Computed values

trigonal GeSSe (space group P3m1) by PBE+D3(BJ) => theoretical density 4.898 g/cc, mean nearest-neighbour (NN) spacing 2.480 angstrom, unit cell dimension a 3.508 angstrom, unit cell dimension c 5.844 angstrom, mean distance d_avg of the 6 nearest atoms from the Ge site 2.493 angstrom; vs experimental value: GeSSe (β): density = 3.6 g/cm³ (after shock compression)
Ru (space group Fm-3m) by PBEsol => compression modulus 345 GPa; vs experimental value: Ru (P63/mmc): bulk modulus = 320.8 GPa (300 K)
Bi7Br3 (space group C2/m), at 2 GPa by PBEsol => volume per atom 31.2 Å³ per atom
MoPF (space group P-6m2) by LDA (remark: doubtful) => density of electronic states g(E) within roughly 0.2 eV on either side of the Fermi level 1.060 states/eV per atom
orthorhombic AlBN2 (space group Pmc2_1), uniaxial [100] strain of +3% by PBEsol => unit cell dimension a 2.901 angstrom, b-axis lattice constant 4.990 angstrom, unit cell dimension c 4.533 angstrom, theoretical density 3.330 g/cc, mean nearest-neighbour (NN) spacing 1.666 angstrom, minimum first-shell distance around Al 1.854 angstrom
rhombohedral CrTiCN (space group R3m), lattice parameters set to VTiCN values by revPBE => density of electronic states g(E) within roughly 0.2 eV on either side of the Fermi level 0.593 states/eV per atom, Fermi-surface average of v_F 2.945 10⁵ m/s, spin polarization around the Fermi energy 43.88 %, largest local magnetic moment (spin contribution) 2.236 μ_B
rhombohedral In3AlO6 (space group R3), biaxially strained by +1.6% in the (0001) plane, cell otherwise fixed by PBEsol => theoretical electronic band gap 1.48 eV
orthorhombic silicon(IV) oxide (SiO2) (space group Pna2_1), -2.25% [001] uniaxial strain, lateral dimensions fixed by PBE => E_strain 1.753 meV atom⁻¹, stress along the uniaxial loading direction (positive for tension) -1.535 GPa
Pt6SnSi (space group P4/mmm), at 1.5 GPa by vdW-DF-cx => density of electronic states g(E) within roughly 0.2 eV on either side of the Fermi level 0.327 states/eV per atom
TiSiC2 (space group P3m1) by PET-OMAD-S (machine-learned potential) => E_form -0.11 eV per atom
rhombohedral BiFe2AlO6 (space group R3), under +2.4% shear between [1-100] and [0001] by PBE => magnetic moment 0.00 μB per atom
trigonal Ge2SnC3 (space group P3m1) by LDA => density of electronic states g(E) within roughly 0.2 eV on either side of the Fermi level 0.192 states/eV per atom